DFT results

Task: estimate the PBEsol result for a (010)-oriented HgCd₂Se₂Te surface (space group Cm) (6.6 Å thick).
Answer: specific surface energy 0.28 J/m²

Task: estimate the PBEsol result for a (001)-oriented Ga₂Pd₃Mg₃ surface (space group Cmcm) (6.5 Å thick).
Answer: specific surface energy 1.14 J/m²

Task: estimate the HSE06 result for a (110)-oriented francium astatide surface (space group Pm-3m) (16.5 Å thick).
Answer: specific surface energy 0.10 J/m²

Task: estimate the GAM result for a (110)-oriented Zn₅ScMg₄ surface (space group P4/mmm) (9.2 Å thick) (remark: doubtful: it includes the strain energy of another functional's geometry).
Answer: specific surface energy 1.02 J/m²

Q: What does r2SCAN+D3(BJ)-ATM+SOC give for the (110) surface of Ag9Cu (space group P4/m) (18.0 Å film) (remark: doubtful: it includes the strain energy of another functional's geometry)?
A: The specific surface energy is 1.39 J/m².

Task: estimate the r2SCAN+D3(BJ) result for a (100)-oriented SnV₅ surface (space group Cmmm) (4.3 Å thick).
Answer: specific surface energy 2.58 J/m²

Q: What does LDA give for a (11-20)-oriented Al₃In₂P₃Sb₂ surface (space group R3m) (8.3 Å thick) (remark: doubtful: it includes the strain energy of another functional's geometry)?
A: The specific surface energy is 0.62 J/m².

Q: What does r2SCAN give for a (11-20)-oriented InY₂P surface (space group R-3m) (7.7 Å thick)?
A: The specific surface energy is 1.19 J/m².

Q: What does HSE06 give for the (100) surface of CuTa2O6 (space group P-1) (10.9 Å film) (remark: not the ground state)?
A: The specific surface energy is 0.82 J/m².

Task: estimate the HSE06 result for a (110)-oriented InScFr₂Cl₆ surface (space group Fm-3m) (15.4 Å thick).
Answer: specific surface energy 0.10 J/m²

Task: estimate the r2SCAN+rVV10 result for the (100) surface of Pt2Ni2Cu5Al (space group C2) (8.4 Å film) (remark: doubtful: it includes the strain energy of another functional's geometry).
Answer: specific surface energy 1.95 J/m²

Task: estimate the optB88-vdW result for a (11-20)-oriented Nb₂Ta₂CN₃ surface (space group P-3m1) (4.6 Å thick) (remark: doubtful: it includes the strain energy of another functional's geometry).
Answer: specific surface energy 2.82 J/m²

Q: What does HSE06 give for the (010) facet of bowieite (rhodium sesquisulfide) (8.9 Å thick) (remark: doubtful: it includes the strain energy of another functional's geometry)?
A: The specific surface energy is 1.29 J/m².

Task: estimate the PBEsol result for a (110)-oriented B₂CS surface (space group I-42d) (10.2 Å thick).
Answer: specific surface energy 1.84 J/m²

Q: What does PET-OMAD-S (machine-learned potential) give for the (100) surface of YZrAs (space group I4/mmm) (4.0 Å film)?
A: The specific surface energy is 1.36 J/m².

Task: estimate the HSE06 result for a (100)-oriented CeYbSe₃ surface (space group Cmcm) (6.0 Å thick) (remark: doubtful: it includes the strain energy of another functional's geometry).
Answer: specific surface energy 0.78 J/m²

Task: estimate the EAM (force field) result for a (110)-oriented Cu₅Ni₄Co surface (space group C2/m) (10.1 Å thick).
Answer: specific surface energy 1.86 J/m²

Q: What does r2SCAN+SOC give for a (110)-oriented CuAu₅ surface (space group P4/mmm) (6.1 Å thick)?
A: The specific surface energy is 1.21 J/m².

Task: estimate the MS0 result for a (100)-oriented Hf₃CSb surface (space group Cmcm) (7.0 Å thick) (remark: doubtful: it includes the strain energy of another functional's geometry).
Answer: specific surface energy 2.17 J/m²

Q: What does revTPSS give for the (100) surface of MgPb4S4Se (space group Imm2) (4.1 Å film) (remark: doubtful: it includes the strain energy of another functional's geometry)?
A: The specific surface energy is 0.29 J/m².

Task: estimate the PBEsol result for a (11-20)-oriented GaRhLa surface (space group P6₃/mmc) (4.4 Å thick).
Answer: specific surface energy 1.13 J/m²

Q: What does r2SCAN give for a (100)-oriented ZrScS surface (space group P4/nmm) (5.4 Å thick)?
A: The specific surface energy is 1.37 J/m².

Task: estimate the MACE-MPA-0 (machine-learned potential) result for a (100)-oriented InZr₅ surface (space group Cmmm) (6.6 Å thick).
Answer: specific surface energy 1.43 J/m²

Task: estimate the PBEsol result for a (11-20)-oriented BiTlLiCs surface (space group R3m) (4.9 Å thick).
Answer: specific surface energy 0.30 J/m²